1. NbWS3Se (P3m1), neutral Se-on-W antisite, 24-atom cell, from the pure elements: PBE+D3(BJ) E_f 4.97 eV
2. copper gallium iodide CuGaI₄ (I-4), neutral Ga-on-Cu antisite, 30-atom supercell, referenced to the pure elements: DFT (PBEsol) E_f 0.47 eV
3. Ge1 N4 Si2 (P2₁/m), neutral missing N atom (site 2 of 4), 28-atom supercell, referenced to the pure elements: vdW-DF-cx (remark: doubtful: it includes the strain energy of another functional's geometry) E_f 5.37 eV
4. sodalite-type Ca₄Al₆O₁₃, neutral missing O atom (4-fold site), 46-atom supercell, referenced to the pure elements: DFT (PBE) E_f 5.80 eV